Within r2SCAN meta-GGA, Mg2NiSi(10-10) surface (space group #194) (3.5 Å thick film) is found to have a N(E) within ~0.4 eV of E_F of 0.408 states/eV per atom.

Within TM, Bi2In9La3Te16Y6 (space group #1) (intermediate pair) (remark: doubtful: it includes the strain energy of another functional's geometry) is found to have an energy change ΔE on forming the pair from isolated defects of 0.152 eV.

Within HSE06 hybrid DFT, Ni_Mo (site 2 of 2) in beta-MgMoO4 (space group #12) (1/4 substitution) is found to have a substitution energy E_sub of 9.88 eV.

BiC4Y8(1 1 0) surface (space group #12) (6.9 Å thick film) was studied in HSE06 hybrid DFT (remark: doubtful: the gap is so narrow that the bands may be crossed or inverted), where its computed E_g equals 0.03 eV.